{"compound": "the gas-phase insertion ReCl5 + SiF2 → Re(SiClF2)Cl4", "method": "ωB97X-D3(BJ)", "Hirshfeld charge on Re in the product [e]": 0.37, "Hirshfeld charge on Si in the product [e]": 0.39}